Within r2SCAN+D3(BJ), Y$_2$SH$_4$ (R$\bar{3}$m) is found to have an energy of formation of -1.26 eV per atom.
Within MACE-MPA-0+D3(BJ) (machine-learned potential), Cd$_2$BaRb$_2$O$_4$ (C2/m) is found to have a volume of 21.6 Å³ per atom.
stannite copper cadmium tin sulphide (I$\bar{4}$2m) was studied in PET-OMat-S (machine-learned potential), where its energy of formation equals -0.42 eV per atom.
calcium pernitride (I4/mmm) was studied in DFT-r2SCAN, where its elastic Debye temperature equals 555.6 K.